First-principles data

tantalum niobium carbide (TaNb4C4) (I4/m, No. 87), F at an interstitial site
functional: DFT (r2SCAN)
remark: with one C atom pushed out of its site, with the framework broken
binding energy of a single interstitial F atom: 2.27 eV